hybrid DFT (HSE06) gives MnAlSn (Pnma) a formation energy per atom of 0.60 eV per atom.
DFT (PBEsol) predicts that ScAuIn (F-43m) has a formation energy per atom of -0.61 eV per atom.
hybrid DFT (HSE06) predicts that NiPSe (P3m1) (remark: doubtful: it includes the strain energy of another functional's geometry) has a formation energy per atom of -0.14 eV per atom.
DFT (PBEsol) gives Y4NS3 (I4/mmm) a formation energy per atom of -1.99 eV per atom.
TM predicts that FeNiCu2 (P4mm) (remark: doubtful: it includes the strain energy of another functional's geometry) has a formation energy per atom of 0.04 eV per atom.
DFT (r2SCAN) predicts that Ti5WGa2 (I4/mmm) has a formation energy per atom of -0.31 eV per atom.
optB88-vdW predicts that Ca3In2As4 (C2/m) (remark: doubtful: it includes the strain energy of another functional's geometry) has a formation energy per atom of -0.83 eV per atom.
r2SCAN+SOC gives Sr4MgAg (P4/mmm) a formation energy per atom of -0.09 eV per atom.
DFT (r2SCAN) gives CaOsRuO6 (P312) (remark: doubtful) a formation energy per atom of -1.67 eV per atom.
DFT (r2SCAN) gives Li3Mg2BiO6 (C2/m) a formation energy per atom of -2.11 eV per atom.
vdW-DF-cx predicts that ScIn2AlN4 (R-3m) has a formation energy per atom of -0.90 eV per atom.
DFT (r2SCAN) predicts that CuInAl3GaSe8 (R3m) has a formation energy per atom of -0.78 eV per atom.
SevenNet-l3i5 (machine-learned potential) gives AuCoS2 (R-3m) a formation energy per atom of -0.36 eV per atom.
vdW-DF-cx predicts that KRb2BiF6 (R3) has a formation energy per atom of -2.91 eV per atom.
vdW-DF2 predicts that Ti4SiO (P2/m) has a formation energy per atom of -0.92 eV per atom.
MACE-MPA-0 (machine-learned potential) predicts that manganese disilicide (P6_222) has a formation energy per atom of -0.44 eV per atom.
optPBE-vdW gives LiSnP (P63mc) a formation energy per atom of -0.15 eV per atom.
DFT (PBEsol) predicts that Cs3Rb3Zn2HgTe3 (Imm2) has a formation energy per atom of -0.56 eV per atom.
r2SCAN+SOC gives ScPt6Al (P4/mmm) a formation energy per atom of -0.89 eV per atom.
optB86b-vdW gives BaCa3ZnAg (Imm2) (remark: doubtful: it includes the strain energy of another functional's geometry) a formation energy per atom of -0.18 eV per atom.
MS-PBEl predicts that NaLiZrF6 (P312) has a formation energy per atom of -3.31 eV per atom.
SCAN+rVV10 predicts that Pd3PtAl8 (Pm-3m) has a formation energy per atom of -0.87 eV per atom.
WC gives Ga4Al2P3As3 (P-4m2) (remark: doubtful: it includes the strain energy of another functional's geometry) a formation energy per atom of -0.40 eV per atom.
hybrid DFT (HSE06) gives Ir2PdPtO8 (Immm) a formation energy per atom of -0.53 eV per atom.
SevenNet-0 (machine-learned potential) gives Ba2SrP2O6 (C2/m) a formation energy per atom of -2.58 eV per atom.
DFT (PBEsol) predicts that CaRh2GaSi (I4mm) has a formation energy per atom of -0.87 eV per atom.
SevenNet-0 (machine-learned potential) gives Hf2ZrCu (P4/mmm) a formation energy per atom of -0.11 eV per atom.
DFT (PBEsol) predicts that RbMgAuSe2 (Cmme) has a formation energy per atom of -0.92 eV per atom.
r2SCAN+SOC gives Cu3AuN (Pm-3m) a formation energy per atom of 0.15 eV per atom.
DFT (r2SCAN) predicts that Zn3HgS3Te (Pmm2) has a formation energy per atom of -0.68 eV per atom.
HSE06+D3(BJ) predicts that Sn3S5Se (P31m) has a formation energy per atom of -0.59 eV per atom.
PET-OMat-S (machine-learned potential) predicts that Al2Co3RhNi2 (Fmmm) has a formation energy per atom of -0.29 eV per atom.